When Ru growth on Ru(0001) by thermal ALD, half-cycle A: Ru(chd)(CO)3, half-cycle B: HCHO (doses: 10 Pa for 2 s then 100 Pa for 10 s, with 5 s purges, chd: 1,3-cyclohexadiene) is calculated with a mean-field microkinetic model on optB88-vdW//rev-vdW-DF2 (worse than guessing on published processes) (remark: this model missed its lab check; the model has no sink for the precursor's carbon, so any that stays limits growth; unlimited, CVD-like growth from an endless supply of gas, with solid C favoured), the net Ru deposition per ALD cycle at 100 °C is 2.4 atoms/nm² and the net Ru deposition per ALD cycle at 200 °C is 1400 atoms/nm².
When thermal ALD of RuSi on Ru/Si-terminated CsCl-type RuSi(110) from Ru(chd)(CO)3, then Si2H6 (doses: 10 Pa for 2 s then 100 Pa for 10 s, with 5 s purges, chd: 1,3-cyclohexadiene) is calculated with a mean-field microkinetic model on rev-vdW-DF2 (worse than guessing on published processes) (remark: this model missed its lab check; growth from the precursor alone may be false; the model has no sink for the precursor's carbon, so any that stays limits growth; no growth of RuSi, with solid SiC favoured; that may be false, as this functional puts deposition too far uphill), the net Ru deposition per ALD cycle at 100 °C is 0.00 atoms/nm², the net Si deposition per ALD cycle at 100 °C is 0.00 atoms/nm², the net Ru deposition per ALD cycle at 200 °C is 0.00 atoms/nm², the net Si deposition per ALD cycle at 200 °C is 0.00 atoms/nm², the net Ru deposition per ALD cycle at 300 °C is 0.00 atoms/nm² and the net Si deposition per ALD cycle at 300 °C is 0.00 atoms/nm².